Simulation summary

We ran HSE on CuSiAsTe (space group No. 160) and found that its volume per atom is 23.5 Å³ per atom. We ran HSE on Sr$_2$AgP (space group No. 166) and found that its computed energy band gap is 1.21 eV. We ran r²SCAN on Ti$_3$Zn$_2$NiInAl$_2$ (space group No. 38) and found that its computed energy band gap is 0.00 eV. We ran PET-MAD-S 1.6 (machine-learned potential) on Ta$_3$VC$_4$ (space group No. 221) and found that its formation energy per atom is -0.68 eV atom⁻¹. When LiPdAu$_6$ (space group No. 139) is calculated with GGA-PBEsol, the DOS within ~0.2 eV of E$_F$ is 0.345 states/eV per atom, the G$_{VRH}$ is 31.30 GPa, the aggregate Young's modulus Y (VRH) is 87.85 GPa, the c$_{11}$ is 183.2 GPa, the c$_{12}$ is 145.8 GPa and the c$_{13}$ is 135.7 GPa. We ran rVV10 on ZrPtSSe$_3$ (space group No. 156) and found that its lowest zone-centre optic mode frequency (negative when imaginary) is 27.57 cm-1. We ran GGA-PBEsol on RbKAg$_2$Te$_2$ (space group No. 164) and found that its bulk modulus B is 27 GPa. We ran GGA-PBEsol on LiTiRhSn (space group No. 216) and found that its formation energy per atom is -0.71 eV atom⁻¹.